At the PBE level, a (11-20) slab of Sn2CSi [#156] (7.8 Å thin film) shows an ionization potential (IP) of 4.70 eV. At the HSEsol level, a (010) surface slab of calcium difluoride (approx. thickness 7 Å, H instead of the outermost F) shows an ionization potential (IP) of 6.60 eV. At the PBEsol level, a (10-10) film of AlAs (about 14 Å thick, with Sb for the outermost As) shows an ionization potential (IP) of 4.49 eV. According to PBE+D3(BJ), an atomically thin sheet of 2H-WSSe [#186] (4-layer-thick film) (remark: doubtful) has an ionization potential (IP) of 3.34 eV. According to HSE06@PBE, a sheet of 1T-HfS2 [P-3m1] (3 layers) has an ionization potential (IP) of 6.91 eV. According to PBEsol, a (0001) slab of hexagonal diamond elemental tin (slab thickness 3.8 Å, H-passivated) has an ionization potential (IP) of 4.90 eV. At the HSE06@PBE level, a (001) slab of rutile hafnium(IV) oxide [#136] (11.2 Å thin film) shows an ionization potential (IP) of 6.70 eV. In the lab, In2O3 (Ia-3) shows an ionisation energy of 8.15 eV. According to HSE06@PBE, the (0001) surface of corundum-type In2O3 [R-3c] (7.3 Å film) has an ionization potential (IP) of 7.90 eV.